Q: What does r²SCAN on r²SCAN+rVV10 geometries give for an S atom (in Cl2HMoOS; bonded to H and Mo; accepting an H bond from O) of the adsorbed product of the step O-MoOCl3* + H2S → O-MoOCl2(SH)* + HCl (earlier: MoOCl4 binds at O-H and loses Cl as HCl) on α-cristobalite SiO2 (101) with silanol number α_OH = 4.9 nm⁻² (single silanols) (coverage 0.61 per nm²) (remark: the product may have lower forms)?
A: The atoms-in-molecules (AIM) charge on S in the ground state is -0.32 e, the QTAIM charge of S in the presence of the core hole, including the hole's charge is -0.24 e and the screening electrons gained by the adsorbate with the core hole (Bader count, which overstates charge transfer) is 0.16.